Simulation summary

| Compound | Space group | Case | Functional | Remark | ΔE relative to the P-6m2 ordered structure (33% unlike pairs) [meV per atom] |
|---|---|---|---|---|---|
| hexagonal In2SSe | P-6m2 | P-6m2 atomic arrangement with 0% mixed pairs | r2SCAN+D3(BJ)-ATM | - | -0.571 |
| Al2SeS | P-6m2 | P-6m2 order with 0% unlike pairs | PET-MAD-S 1.6+D3(BJ) (machine-learned potential) | - | -0.308 |
| Ga2SeS | P-6m2 | P-6m2 order with 0% unlike pairs | r²SCAN | doubtful: it includes the strain energy of another functional's geometry | 0.082 |